DFT results

We ran rigid-ion Morse (force field) on CaAl2Ge2O8 in No. 147 and found that its lowest Γ-point phonon frequency excluding acoustic modes (imaginary reported as negative) is 106.9 cm-1. We ran DFT-r2SCAN on indium vanadate (InVO4) in No. 216 (on the lattice of InTaO4) and found that its lowest Γ-point phonon frequency excluding acoustic modes (imaginary reported as negative) is 143.4 cm-1. When TaN2F4 in No. 2 is calculated with rVV10 (remark: doubtful: the cell's symmetry or starting geometry may have kept it from a lower structure), the lowest Γ-point phonon frequency excluding acoustic modes (imaginary reported as negative) is 27.56 cm-1. We ran r2SCAN+D3(BJ) on In5N4 in R-3m (on the lattice of Sc5N4) and found that its lowest Γ-point phonon frequency excluding acoustic modes (imaginary reported as negative) is 61.45 cm-1. We ran DFT-HSE06 on KTO (KTaO3) in No. 148 and found that its lowest Γ-point phonon frequency excluding acoustic modes (imaginary reported as negative) is 95.73 cm-1. When Ni2AuCu in No. 123 is calculated with DFT-r2SCAN, the lowest Γ-point phonon frequency excluding acoustic modes (imaginary reported as negative) is 130.0 cm-1. When Sc3HfAl2C2 in No. 156 is calculated with SevenNet-l3i5 (machine-learned potential), the lowest Γ-point phonon frequency excluding acoustic modes (imaginary reported as negative) is 62.21 cm-1. When Co3Si2 in R-3m (on the lattice of Co3Ge2) is calculated with DFT-PBEsol, the lowest Γ-point phonon frequency excluding acoustic modes (imaginary reported as negative) is 80.64 cm-1.